Calculated properties

KMnCl<sub>3</sub> [Pnma, no. 62] / r²SCAN+U+rVV10 / theoretical lowest direct bandgap 4.80 eV
NaSiBO<sub>4</sub> [I-4, no. 82] / r²SCAN / theoretical lowest direct bandgap 6.72 eV
SrCaSi [Pnma, no. 62] / r²SCAN+rVV10 / theoretical lowest direct bandgap 0.67 eV
Cu<sub>2</sub>GaAlS<sub>4</sub> [I-4, no. 82] / HSE / theoretical lowest direct bandgap 2.61 eV
needle-like SrHfSe<sub>3</sub> [Pnma, no. 62] / HSE / theoretical lowest direct bandgap 0.89 eV / theoretical band-gap energy (incl. SOC) 0.82 eV
Mg<sub>4</sub>Mo<sub>3</sub>O<sub>13</sub> [P-43m, no. 215], ISPIN = 1 / GGA-PBE / theoretical lowest direct bandgap 4.01 eV
TiSi<sub>2</sub>O<sub>6</sub> [P4<sub>3</sub>2<sub>1</sub>2, no. 96] / r²SCANh / theoretical lowest direct bandgap 5.87 eV / ρ 2.51 g/cm3
ST12 Si / HSE / theoretical lowest direct bandgap 1.97 eV; vs experiment: Si (Fd-3m): smallest direct gap = 3.4 eV (298 K, at Γ)